Calculated properties

[all-electron r²SCAN ΔSCF on r²SCAN+rVV10 geometries] gaseous tricarbonyl(nitrosyl)cobalt (Co(CO)3(NO)), O atom (bonded to N), isolated molecule: core-level O 1s binding-energy shift (relative to O bonded to 2 H in gaseous H2O) = 0.30 eV
[ωB97M-V/C-PCM//B3LYP-D4] aqueous cleavage of the Si-N bond of Si(SiH3)(NH2)2-NHSiH3 (a cluster model of silicon-rich nitride) by water (helped by H3PO4), 3 additional explicit H₂O, etchant at 1 mol L⁻¹, associative reaction path (remark: this method missed its lab check; probably overstates the barrier, as another protonated group would leave first; another of the molecules may react from a side branch more easily; ωB97M-V's Si-N barriers are far below those from measured etch rates): Gibbs energy barrier at 25 °C (largest rise from the reactants or any minimum reached first) = 51.0 kJ/mol, log10 of the Eyring rate per bond in s⁻¹ (25 °C, 1 mol/L of etchant) = 3.9
[HSE06 + one-dimensional multiphonon theory] alpha-aluminum(III) oxide (R3̄c), Mg–vacancy defect pair (Mg_{Al}–V_{O}), total magnetic moment 0 μB for q = +1 and 1 μB for q = 0 (remark: from an extrapolated curve; other routes probably dominate; such values missed their lab check badly, and real capture can be far faster): direct multiphonon capture cross-section at 300 K (electron capture at charge +1) = 2e-21 cm², direct multiphonon capture cross-section at 150 K (electron capture at charge +1) = 9e-22 cm², direct multiphonon capture cross-section at 450 K (electron capture at charge +1) = 1.1e-20 cm², direct multiphonon capture coefficient at 300 K (electron capture at charge +1) = 3.7e-14 cm³/s, activation energy of the capture cross-section near 300 K (electron capture at charge +1) = 0.08 eV
[rev-vdW-DF2//r²SCAN+rVV10] (101̄0) face of GaN with no preadsorbed species, etch step *GaBr + HBr(g) → *GaBr-Br + H (on 1 N), where Br is shared with Ga (HBr splitting its H-Br bond; once the site has reacted with 1 HBr), periodic slab with a lateral area of 0.99 nm² (remark: not checked against measurements; a barrierless path may exist; the molecule first splits at other atoms; the product isn't quite the equation's; the saddle may be that of another motion): reverse barrier (from an intermediate) = 2.29 eV
[r²SCAN] amorphous oxide of Ga and Zn in the atomic ratio 5:1, O atom (bonded to 3 Ga; 2.79 Å from the defect) at an O vacancy holding one H (charge +1; as H on metal; the missing O was bonded to 3 Ga; nearest metals Ga at 1.6 Å, Ga at 1.9 Å, Ga at 2.3 Å, Ga at 3.2 Å and Ga at 3.6 Å) (remark: not checked against measurements; a learned potential made the glass; includes a lasting rearrangement of the glass; without the cell's charged background, about 0.2 eV higher per unit of positive charge; with the core hole its sign may differ): initial-state O 1s binding-energy shift (relative to its element's mean in the defect-free film) = 0.29 eV, initial-state O 1s binding-energy shift (relative to the same atom without the defect) = 0.31 eV
[r²SCAN] Si on C's site near the interface of SiO2 on 4H-SiC(1-100), 0.2 Å into the amorphous SiO2 from interface 2, at a site bonded to 1 O + 3 Si (remark: one site in one model; shallow levels aren't counted; its depth differs with its charge): stable charge with the Fermi level at the VBM of 4H-SiC = 1 e, stable charge with the Fermi level at the CBM of 4H-SiC = 0.00 e
[r²SCAN+rVV10] one Ti adatom at the A step of Re(0001), the step with a square microfacet: distance to the nearest Re atom (at the step's foot) = 2.54 Å, Bader charge (at the step's foot) = 1.11 e, magnitude of its Hirshfeld spin moment (at the step's foot) = 0.00 μB
[LAK on r²SCAN geometries] amorphous oxide of In and Zn in the atomic ratio 5:1, O atom (bonded to 4 In at 2.07 to 2.36 Å) (the higher in coupling of 2 such), undefected host, quenched structure no. 3 (remark: such values missed their lab check; a learned potential made the glass; the sign means little, as η is near 1): quadrupole coupling C_Q of ¹⁷O = 2.12 MHz
[r²SCAN] elemental ruthenium (P6₃/mmc), interstitial-substitutional O-S pair (S on the Ru site), supercell size: 96 sites: O-S distance (in the most stable configuration found) = 2.07 Å
[LAK on r²SCAN geometries] amorphous In-Ga-Zn oxide (In:Ga:Zn = 1:4:1), Ga atom (bonded to 5 O; 3.44 Å from the defect) at an O vacancy (charge +2; the missing O was bonded to 1 In and 2 Ga; nearest metals Ga at 2.6 Å, In at 2.6 Å, Ga at 2.8 Å, Ga at 3.0 Å and Ga at 3.2 Å) (remark: such values missed their lab check; a learned potential made the glass; the sign means little, as η is near 1): quadrupole coupling C_Q of ⁷¹Ga = -15.4 MHz
[LAK on r²SCAN geometries] amorphous oxide with a metal composition of In:Ga:Zn = 1:3:6, O atom (bonded to 1 In and 3 Zn; to 1 In, 1 Ga and 2 Zn without the defect; 3.60 Å from the defect) at an O vacancy (charge 0; the missing O was bonded to 2 Ga and 1 Zn; nearest metals Ga at 1.0 Å, Ga at 2.0 Å, Zn at 2.4 Å, Zn at 3.1 Å and Zn at 3.6 Å) (remark: such values missed their lab check; a learned potential made the glass; the sign means little, as η is near 1): quadrupole coupling C_Q of ¹⁷O = -1.74 MHz
[rev-vdW-DF2] adsorbed SiH₂Cl on iPr-amd-precovered (1.3 nm⁻²) Co/Si-terminated CoSi(100), 1.56 nm² cell, iPr-amd: N,N'-diisopropylacetamidinate (remark: this method missed its lab check on clean surfaces; the clean surface's cell may differ in width): change in adsorption energy from the clean surface (positive if weaker) = -0.19 eV
[dielectric-dependent range-separated hybrid r²SCAN] C on S's site beside C on S's site across the layer in free-standing monolayer 2H-WS2: most stable charge with Fermi level in mid gap = -1 e, highest stable charge = 1 e, lowest stable charge = -2 e
[harmonic transition-state theory on RPBE//rev-vdW-DF2] SiH₂I₂* → SiHI₂* + H* on I-precovered Ni/Si-terminated NiSi(111) (5.2 I/nm²), simulation cell of 1.16 nm² in the surface plane (remark: it may split as it lands; the layer rearranges into a higher form than its reference, and a lower one may exist; the reactant is unbound in this method, so this means little): log10 of the forward rate constant in s⁻¹ (200 °C) = -5.1, log10 of the forward rate constant in s⁻¹ (300 °C) = -2.1, log10 of the forward rate constant in s⁻¹ (400 °C) = 0.1
[PBE0-D3(BJ)//ωB97X-D3(BJ)] the gas-phase protolysis ZrF3I + HI → ZrF2I2 + HF (remark: the same calculation in ωB97M-V missed its lab check on activation energies; the saddle lies below the separated products): activation enthalpy at 298 K (from separated reactants, singlet path) = 25.3 kJ/mol
[HSE06] monoclinic gallium sesquioxide, Hf–O defect pair (Hf_{Ga}–Oᵢ), energetically preferred configuration in each charge state (remark: not checked against measurements): relaxation volume (charge +1, Fermi level at the valence band top) = 14.8 Å³, relaxation volume (charge +1, Fermi level at the conduction band bottom) = 22.2 Å³, slope of the formation energy with tensile biaxial strain in the (001) plane (charge +1, Fermi level at the valence band top) = -213 meV/%, slope of the formation energy with tensile strain under uniaxial stress along [100] (charge +1, Fermi level at the valence band top) = -25 meV/%
[r²SCAN ΔSCF] amorphous oxide of Ga and Zn in the atomic ratio 1:2, O atom (of a hydroxyl; neighbours Ga at 1.92 Å (which has 4 O), Zn at 2.12 Å (4 O), Zn at 2.34 Å (5 O); H at 0.974 Å; 0.97 Å from the defect) at interstitial H (charge -1; as a hydroxyl; nearest metals Zn at 2.5 Å, Ga at 2.5 Å, Zn at 2.6 Å, Zn at 2.7 Å and Zn at 3.0 Å) (remark: a learned potential made the glass; metals trap two of the electrons, and in HSE06 such forms are almost never as stable as charge +1; includes a lasting rearrangement of the glass; without the cell's charged background, about 0.2 eV higher per unit of positive charge): core-level O 1s binding-energy shift (relative to its element's mean in the defect-free film) = 1.52 eV
[PBE0-D3(BJ)/SMD//B3LYP-D4] Ga-Sb bond oxidation in an aqueous medium with Br₂ as the oxidizing agent (GaSb represented by a Ga(OH)₂(H₂O)-SbH₂ cluster), multistep oxidation in 1 M etchant with 3 extra explicit solvent waters (remark: this method missed its lab check; in ωB97M-V/SMD it lies below a neighboring minimum, so is no barrier from that side; includes the metal's uptake of water; the metal may hold too few waters): Gibbs energy of the third transition state relative to the separated reactants (Ga-Sb breaks, 25 °C) = -204.8 kJ/mol
[r²SCAN+rVV10] CoSi₂(111) (Si/Co/Si trilayer termination) + 8.2 I/nm² (adsorbed on the bare surface), reaction I(g) → I(surface), lateral cell area of 1.10 nm² (remark: not checked against measurements): mean reaction energy (from zero up to this coverage) = -2.49 eV
[HSE06//r²SCAN+rVV10] diamond(111), with one H on each top C atom, after replacing 1.1 H per nm² by Cl, lateral cell area of 0.88 nm² (remark: r2SCAN+rVV10 missed its lab check on level shifts): shift of the vacuum level from the unmodified surface (against the potential deep in the slab) = 0.48 eV
[r²SCAN] AlIr (Pm3̄m), Ni diffusion via vacancies, substitutional on the Al site, paired with V_Al (remark: not checked against measurements; the ideal crystal is unstable in this method; may not be converged with the cell's size): solute-vacancy binding energy (positive if they attract) = -0.22 eV
[r²SCAN+rVV10] SiH3(NMe2) adsorbed on GaAs(100)-(2×2), ending in As-S pairs, coverage 0.78 × 10¹⁴ cm⁻², molecular state: deformation energy of the surface = 0.05 eV, deformation energy of the adsorbate = 0.03 eV, interaction energy of the deformed adsorbate and surface = -0.62 eV, nonlocal dispersion term of the adsorption energy = -0.35 eV
[GGA-PBEsol] copper (Fm3̄m), zinc impurity atom on the (100) facet, stepped (9 1̄ 1) surface without reconstruction, 11.4 Å terraces, step edges parallel to [011] and decorated with Zn adatoms 7.6 Å apart (remark: converged only to about 0.04 eV): change in the work function from the clean surface's = -0.10 eV
[LAK on r²SCAN geometries] amorphous oxide with a metal composition of In:Ga:Zn = 2:3:1, H atom (neighbours Ga at 1.59 Å (which has 3 O); nearest O at 2.53 and 2.59 Å) at an O vacancy holding two H (charge +2; as one H on metal and a hydroxyl; the missing O was bonded to 1 In and 2 Ga; nearest metals Ga at 1.8 Å, In at 2.2 Å, Ga at 2.5 Å, Ga at 3.4 Å and Ga at 3.8 Å) (remark: such values missed their lab check, which had only other elements; a learned potential made the glass): quadrupole coupling C_Q of ²H = 0.068 MHz, field-gradient asymmetry η = 0.18
[LDA] anatase TiO₂ supercell of 16 formula units with 1 Zn substituting for Ti and 2 F for O, space group P4̄m2, lowest-energy configuration sampled, fully relaxed at zero pressure, a ≤ b in the parent anatase frame, single domain, strain held fixed, 0 K (remark: the same calculation in r2SCAN+rVV10 missed its lab check): mean static permittivity = 40.7, static permittivity along a = 48.2, static permittivity along b = 48.2, static permittivity along c = 25.6
[PBEsol on rescaled r²SCAN geometries] Mo (Im-3m), cleavage through a sheet of Rh on Mo sites in the (100) plane, 2.52 Rh per nm² or 1 per 4 primitive cells of the plane, neutral cell, cut between atomic planes 1.58 Å apart (remark: not checked against measurements; may be of another magnetic state): relaxed work of separation (both faces together) = 6.32 J/m²
[rev-vdW-DF2] SiHBr2 adsorbed on Si-terminated Mo5Si3(110): shortest bond from adsorbate Si to surface Mo = 2.43 Å, shortest bond from adsorbate H to surface Mo = 1.82 Å, Br-Si bond length within the adsorbate = 2.27 Å, Si-H bond length within the adsorbate = 1.64 Å
[r²SCAN] tungsten hemicarbide (P3̄1m), interstitial O (Oᵢ), O incorporated from H₂O with loss of H₂, at its preferred site coordinated to 4 W and 3 C (remark: not checked against measurements): solution energy (without zero-point energy) = 1.99 eV, solution energy (with zero-point energy) = 1.79 eV
[r²SCAN-D4//ωB97X-D3(BJ)] gas-phase protolysis Rh(C2H4)2(acac) + PH3 → Rh(C2H4)2(PH2) + Hacac, Hacac: acetylacetone (enol), acac: acetylacetonate (remark: the same calculation in ωB97M-V missed its lab check on transition metals' reaction enthalpies): reaction enthalpy at 298 K = 74.2 kJ/mol
[HSE06] monoclinic zirconium(IV) oxide (P2₁/c), Ga–vacancy defect pair (Ga_{Zr}–V_{O}), charge 0, spin 1/2, on the O site with 3 Zr at a mean 2.09 Å, about C1 symmetry, nucleus: Zr with 6 O at 2.04 to 2.28 Å, 3.48 Å from the atom with the most spin (remark: this charge is never the stable one): net spin on the atom (in its Voronoi cell) = 0.226 electrons, net s spin on the atom (in its PAW sphere) = 0.020 electrons, net p spin on the atom (in its PAW sphere) = 0.005 electrons, net d spin on the atom (in its PAW sphere) = 0.091 electrons, net f spin on the atom (in its PAW sphere) = 0.001 electrons
[HSE06] oxygen-vacancy–chlorine complex near the interface of an amorphous La₂O₃ film on amorphous SiO₂, d_int = 1.8 Å (in a-La₂O₃, from interface #1) (remark: one site in one model; the glass itself may hold the carrier; includes a wider rearrangement of the stack; this method missed its lab check): transition level above valence band of amorphous La2O3 (+1/0) = 4.50 eV, transition level above valence band of amorphous La2O3 (0/-1) = 4.51 eV
[binary-encounter-Bethe (BEB) theory on G0W0 levels//ωB97X-D3(BJ)] gaseous GaH2(hmds), name: (bis(trimethylsilyl)amido)dihydridogallium (remark: this method missed its lab check): peak total electron-impact ionization cross section = 32.2 Å²